DFT results

Formula & Symmetry & System & Method & Remark & Result \\
\hline
YZrMo$_4$ & F-43m & - & rMS-RPBEl & - & DOS near E$_F$ (about ±0.4 eV) 0.890 states/eV per atom \\
Zr$_2$Co$_2$Al(010) slab & Immm & 15.6 Å thin film & DFT-r2SCAN & - & work function φ 4.18 eV \\
SrRh$_2$As$_2$ & I4/mmm & Pb$_{As}$ center, substitution level 1/10 & DFT-r2SCAN & - & substitution energy E$_{sub}$ 1.20 eV \\
SrCaTe$_4$(100) slab & P4/nbm & 3.4 Å thin film & DFT-r2SCAN & - & ionization energy 4.82 eV \\
Ti4Zn & Fmmm & - & DFT-r2SCAN & - & DOS near E$_F$ (about ±0.4 eV) 1.148 states/eV per atom \\
La$_2$NiIn$_{10}$ & I4/mmm & neutral V$_{La}$ center, pure-element reservoirs, 26-atom supercell & MACE-MPA-0 (machine-learned potential) & - & defect formation energy 2.24 eV \\
SrPtO3 & Cmcm & neutral O vacancy (4-fold site), 30-atom cell, from the pure elements & PBEsol+D3(BJ)-ATM & doubtful & defect formation energy 2.83 eV \\
Li2NiIn & F-43m & Au substituting for Li (next to 4 Li and 4 Ni), 1 in 16 & SevenNet-l3i5 (machine-learned potential) & - & substitution energy E$_{sub}$ -0.54 eV \\